According to r2SCAN meta-GGA, HfV2C2 (space group C2/m, no. 12) (Immm-type ordering) has a cell parameter a of 5.054 Å, a unit cell dimension b of 9.726 Å, a length of lattice vector c of 3.095 Å, a mass density of 8.403 g/cm3 and an average nearest-neighbor distance of 2.062 Å. At the r2SCAN meta-GGA level, CdPbSeTe (space group P4/nmm, no. 129) (at a pressure of 4 GPa) shows a cell parameter a of 4.345 Å, a length of lattice vector c of 11.65 Å, a mass density of 7.948 g/cm3, an average nearest-neighbor distance of 2.756 Å, a shortest Se nearest-neighbour distance of 2.633 Å and a longest center-to-vertex distance in the Se coordination polyhedron of 3.072 Å. At the r2SCAN meta-GGA level, Y3NiLiCuAl3 (space group P-62c, no. 190) (ε_biax = +2.4% in the (0001) plane) shows a cell parameter a of 7.197 Å, a length of lattice vector c of 7.869 Å, a mass density of 4.486 g/cm3, an average nearest-neighbor distance of 2.746 Å, a shortest Cu nearest-neighbour distance of 2.852 Å and a longest center-to-vertex distance in the Cu coordination polyhedron of 2.939 Å. According to DFT (PBEsol), MgHgZnS3 (space group P3m1) has a cell parameter a of 3.971 Å, a length of lattice vector c of 19.62 Å, a mass density of 4.791 g/cm3 and an average nearest-neighbor distance of 2.406 Å. According to HSE06+D3, Sb2STe2 (space group P2/m, no. 10) (ε_[010] = -1%, uniaxial) has a cell parameter a of 7.127 Å, a unit cell dimension b of 4.085 Å, a length of lattice vector c of 10.42 Å, a mass density of 5.926 g/cm3, an average nearest-neighbor distance of 2.793 Å and a shortest Sb nearest-neighbour distance of 2.622 Å. According to r2SCAN meta-GGA, HfTaCSi (space group R3m, no. 160) has a cell parameter a of 3.206 Å, a length of lattice vector c of 19.81 Å, a mass density of 11.29 g/cm3 and an average nearest-neighbor distance of 2.342 Å. At the r2SCAN meta-GGA level, Ta2Al3 (space group Cmcm) shows a cell parameter a of 2.814 Å, a unit cell dimension b of 25.90 Å, a length of lattice vector c of 4.458 Å, a mass density of 9.055 g/cm3, an average nearest-neighbor distance of 2.647 Å and a shortest Ta nearest-neighbour distance of 2.730 Å. At the r2SCAN meta-GGA level, RhAuCu4 (space group Pmmm, no. 47) (ε_biax = +1.5% in the (001) plane) shows a cell parameter a of 2.804 Å, a unit cell dimension b of 3.441 Å, a length of lattice vector c of 8.160 Å, a mass density of 11.68 g/cm3, an average nearest-neighbor distance of 2.579 Å and a shortest Au nearest-neighbour distance of 2.670 Å. At the HSE06 hybrid DFT level, Cs2Li4UO6 (space group P-3m1, no. 164) shows a cell parameter a of 6.174 Å, a length of lattice vector c of 5.802 Å, a mass density of 5.441 g/cm3 and an average nearest-neighbor distance of 2.231 Å. According to r2SCAN meta-GGA, In4NAs2Sb (space group R3m) (-2% uniaxial strain along [0001]) has a cell parameter a of 4.218 Å, a length of lattice vector c of 41.07 Å, a mass density of 5.864 g/cm3, an average nearest-neighbor distance of 2.480 Å, a shortest Sb nearest-neighbour distance of 2.733 Å and a longest center-to-vertex distance in the Sb coordination polyhedron of 2.803 Å. According to r2SCAN meta-GGA, Ir3Al (space group I4/mcm) (+2% biaxial strain in the (001) plane) has a cell parameter a of 5.351 Å, a length of lattice vector c of 8.019 Å, a mass density of 17.46 g/cm3, an average nearest-neighbor distance of 2.543 Å, a shortest Ir nearest-neighbour distance of 2.499 Å and a longest center-to-vertex distance in the Ir coordination polyhedron of 3.045 Å. According to HSE06 hybrid DFT, SrNiSO6 (space group P312, no. 149) has a cell parameter a of 4.677 Å, a length of lattice vector c of 5.376 Å, a mass density of 4.473 g/cm3, an average nearest-neighbor distance of 1.762 Å, a shortest Ni nearest-neighbour distance of 1.847 Å and a longest center-to-vertex distance in the Ni coordination polyhedron of 1.847 Å.